## reaction Ti(N(CH3)2)2Cl2* → Ti(N(CH3)2)Cl2* + N(CH3)2* on Si-terminated C49-TiSi2(021) (axes a < c < b)
r2SCAN+rVV10//rev-vdW-DF2 results
remark: this method puts whole depositions too far uphill
reaction energy for separately adsorbed reactants and products: -0.37 eV

## bare TiN(100) facet, reaction AlMe2(OiPr) → AlMe(OiPr)* + Me* (dissociative adsorption), lateral cell area of 1.16 nm²
rev-vdW-DF2//r2SCAN+rVV10 results
remark: not checked against measurements; its electronic state is in doubt
reaction energy ΔE, separated reactants → product: -0.55 eV

## ZnF₂(110) with one added ZnF₂ unit, ligand transfer F* + TiCl4 → Cl* + TiFCl3, which hands Cl to the added Zn atom (originally bonded to 5 F), A = 1.65 nm² per surface cell
rev-vdW-DF2//r2SCAN+rVV10 results
remark: not checked against measurements; the product has a lower form
energy of the separated products relative to the most strongly bound state found: 1.21 eV

## CH₃NC(CH₂)N* dissociating to CH₃NC(CH)N* + H* on Al/Cu-terminated θ-CuAl₂(101)
optB88-vdW//rev-vdW-DF2 results
remark: not checked against measurements
reaction energy for separately adsorbed reactants and products: -0.10 eV

## the reaction Si3H8* → SiH3SiHSiH3* + H* on Si-terminated TaSi2(10-12) precovered with 7.9 CH3 per nm², 1.53 nm² cell
rev-vdW-DF2 results
remark: not checked against measurements; the surface itself rearranges; the layer rearranges into a lower form than its reference; an adsorbed state may be short-lived; it may split as it lands; the layer rearranges into a higher form than its reference, and a lower one may exist; the layer has a lower arrangement that the search missed
reaction energy for separately adsorbed reactants and products: -0.37 eV

## F-covered monoclinic ZrO₂(-111), 18.0 F atoms/nm², ligand transfer F* + SiHCl(CH3)2 → H* + SiFCl(CH3)2, which hands H to a top Zr atom (originally bonded to 5 F and 3 O), A = 1.33 nm² per surface cell
RPBE//r2SCAN+rVV10 results
remark: not checked against measurements; the product has a lower form; the starting site has a lower form; the surface is metastable, as it has a lower form
E_rxn, isolated reactants to isolated products: 0.78 eV
desorption energy of the gaseous reaction product: -0.27 eV

## elementary step *N₂H₄ → 2 *NH₂ on Ir(211) in the presence of 9.1 preadsorbed NH species per nm², lateral cell area: 1.09 nm²
r2SCAN+rVV10//rev-vdW-DF2 results
remark: not checked against measurements; the layer rearranges into a higher form than its reference, and a lower one may exist
reaction energy for separately adsorbed reactants and products: -1.13 eV

## the reaction Ru(acac)(CO)2* → Ru(acac)(CO)* + CO* on Al/Ru-terminated RuAl(110), acac: acetylacetonate
rev-vdW-DF2 results
remark: this method puts whole depositions too far uphill
reaction energy for separately adsorbed reactants and products: -0.36 eV

## decomposition of surface-bound BH₃ to surface-bound BH₂ and H on Mo(110) with 6.2 coadsorbed I atoms per nm², lateral cell area: 1.12 nm²
r2SCAN+rVV10//rev-vdW-DF2 results
remark: not checked against measurements
reaction energy for separately adsorbed reactants and products: -0.45 eV

## H₂O* decomposition to OH* + H* over Ru(10-15) in the presence of coadsorbed ethylcyclopentadienyl (EtCp) at 1.8 nm⁻², lateral cell area: 1.69 nm²
RPBE//rev-vdW-DF2 results
remark: not checked against measurements
reaction energy for separately adsorbed reactants and products: -0.82 eV

## AlH₂(hfac)* → AlH₂* + hfac* on the Cu(111) surface, hfac: hexafluoroacetylacetonate
rev-vdW-DF2 results
remark: this method puts whole depositions too far uphill; a bond is so stretched that an adsorbate may be little more than its pieces
reaction energy for separately adsorbed reactants and products: 1.74 eV

## the reaction Hf(CH3)2(Cp)* → Hf(CH3)2* + (Cp)* on Hf/N-terminated HfN(100)
r2SCAN+rVV10//rev-vdW-DF2 results
remark: this method puts whole depositions too far uphill
reaction energy for separately adsorbed reactants and products: 0.49 eV